Task: estimate the HSE06 result for a (3 1 1)-oriented surface of Ge1 Ir1 V1 (F4̄3m) (top layer a half layer of Ir, then V, from the bulk band edges).
Answer: ionization potential 4.47 eV

Task: estimate the HSE06 result for a (0 0 1)-oriented surface of Ba2 S3 Zn1 (Pnma) (top layer Ba, then S, from the bulk band edges).
Answer: ionization potential 4.59 eV

Task: estimate the r2SCAN result for a (0 1 0)-oriented surface of BaGa₂O₄ (barium gallate) (Cmc2₁) (top layer Ba, then BaO₂, from the bulk band edges).
Answer: ionization potential 4.79 eV

Task: estimate the r²SCAN+rVV10 result for the (001) surface of Cd5TeS4 (I-4m2) (ending in half a plane of Cd over Te, from the bulk band edges).
Answer: ionization potential 5.19 eV

Task: estimate the r²SCAN+rVV10 result for the (010) surface of Rb2AgNbS4 (Fddd) (ending in 2 S over Rb2AgNb, from the bulk band edges).
Answer: ionization potential 5.63 eV

Task: estimate the HSE06 result for a (112̄0)-oriented surface of Ca1 O6 Si1 Te1 (P312) (top layer O, then O and O, from the bulk band edges).
Answer: ionization potential 9.10 eV

Q: What does r2SCAN give for a (1 0 1)-oriented surface of MgS₂O₇ (magnesium pyrosulfate) (P1̄) (top layer 2 O, then SO₂, from the bulk band edges)?
A: The ionization potential is 9.29 eV.

Q: What does HSE06 give for the (0001) surface of CaSn(BO3)2 (R-3) (ending in half a plane of Ca over BO3, from the bulk band edges)?
A: The ionization potential is 5.85 eV.